Simulation summary

DFT (LDA) gives ordered Ga0.5Al0.5P [#8] (remark: doubtful) an electron effective mass of 0.34 electron masses.
DFT-r2SCAN predicts that TaGaOCl4 [#5] has an electron effective mass of 1.15 electron masses.
DFT (LDA) gives Bi3Sb3S4Te5 [P1] an electron effective mass of 0.19 electron masses.
HISS gives AgCdInS3 [Cm] an electron effective mass of 0.18 electron masses.